Calculated properties

At the LAK level, GeSiN<sub>2</sub>O (space group Cc, no. 9) (remark: doubtful: it includes the strain energy of another functional's geometry) shows a ΔE<sub>f</sub> of -1.30 eV/atom.